DFT results

SrYIn2 (space group P4/mmm)
functional: r²SCAN
unscreened intraband plasma energy: 4.34 eV
minimum unscreened ħω_p over polarizations: 3.98 eV
lowest plasmon frequency: 11.52 eV
quasi-static Q_LSPR (−ε_1/ε_2) at 633 nm: 0.17
solar absorptivity of the opaque material: 40 %
visible transmittance T_vis at a film thickness of 10 nm: 22 %

YWN3 (space group C2/c)
functional: r²SCAN shifted to the HSE06 gap
photon energy hν at the 1 per micron onset of direct absorption: 3.56 eV
calculated onset energy in excess of the band gap E_g: 0.17 eV
photon energy hν at the 10 per micron onset of direct absorption: 3.68 eV
linear absorption coefficient (direct transitions, 589 nm): 0.00 per μm
ideal solar cell efficiency for a 0.5 μm thick absorber with direct absorption only: 1.0 %

Y₂RhIrAl₄ (space group Amm2)
functional: r²SCAN
bulk modulus B: 98 GPa

ScCoPt₂ (space group P4/mmm)
functional: r²SCAN
Im ε_inter at ħω = 3 eV: 21
Im ε_inter at ħω = 5 eV: 8.7

Na₃MnPu₂Se₆ (space group C2/m)
functional: r²SCAN+rVV10
bare plasma frequency ω_pl: 0.45 eV
RMS Fermi velocity: 0.96 ×10⁵ m/s
ρλ: 257 ×10⁻¹⁶ Ω m²
smallest principal plasma frequency: 0.10 eV
largest principal plasma frequency: 0.71 eV
ρ × λ (best axis): 112 ×10⁻¹⁶ Ω m²

Cs₂(C₆HO₄Cl₂)₂(C₆H₂O₄Cl₂)·6H₂O (space group P1̄)
functional: r²SCAN+rVV10
average Bader volume per Cs atom: 35.7 Å³
average Bader volume per H atom: 1.6 Å³
average Bader volume per C atom: 7.2 Å³
average Bader volume per O atom: 16.8 Å³
average Bader volume per Cl atom: 27.2 Å³

Cs₂PdCl₂F₂ (space group Cmmm)
functional: r²SCAN+rVV10
n(F 2p) per atom summed over filled states: 5.7
mean energy of the filled fluorine 2p states measured from the valence band edge: -3.58 eV

Sc₂Ni₄Pd₂B (space group P4/mmm)
functional: r²SCAN
unscreened intraband plasma energy: 2.76 eV
minimum unscreened ħω_p over polarizations: 1.84 eV
lowest plasmon frequency: 13.22 eV
quasi-static Q_LSPR (−ε_1/ε_2) at 633 nm: 0.01
solar absorptivity of the opaque material: 41 %
visible transmittance T_vis at a film thickness of 10 nm: 19 %

Pd₆SiBi₂ (space group Immm)
functional: r²SCAN
palladium 4d density of states at the Fermi energy per eV per palladium atom: 0.19
silicon 3p density of states at the Fermi energy per eV per silicon atom: 0.28
bismuth 6s density of states at the Fermi energy per eV per bismuth atom: 0.046
bismuth 6p density of states at the Fermi energy per eV per bismuth atom: 0.53

CsMnThS₃ (space group Cmcm)
functional: r²SCAN+rVV10
average Bader volume per Cs atom: 37.1 Å³
average Bader volume per Mn atom: 13.8 Å³
average Bader volume per Th atom: 21.4 Å³
average Bader volume per S atom: 32.0 Å³

Ca₂LaAu₂ (space group P4/mbm)
functional: r²SCAN
volume: 28 Å³/atom

YFeCoSi2 (space group I-4m2)
functional: r²SCAN
volume: 15 Å³/atom